Simulation summary

YScSi2O7 (space group C2) by PBE (remark: doubtful: it includes the strain energy of another functional's geometry) → ΔH_mix relative to Sc2Si2O7 (C2/m) and Y2Si2O7 (C2/m) -0.310 meV per atom